First-principles data

Task: estimate the HSE06//r2SCAN+rVV10 result for Cl-covered AlN(10-10) at a coverage of 2.2 Cl atoms/nm², starting from the clean surface (0.93 nm² slab cell).
Answer: valence-band maximum (VBM) of the upper half-slab on the absolute vacuum scale -6.64 eV and LUMO level of the upper half of the slab relative to vacuum -2.82 eV

Q: What does HSE06//r2SCAN+rVV10 give for restructured pre-fluorinated m-HfO2(-111) carrying F, after O-to-F exchange of 2.3 O nm⁻² at 2 F per O removed (1.31 nm² slab cell) (remark: a rebuilt layer, which a real surface needn't reach)?
A: The valence-band maximum (VBM) of the upper half-slab on the absolute vacuum scale is -10.09 eV and the LUMO level of the upper half of the slab relative to vacuum is -3.30 eV.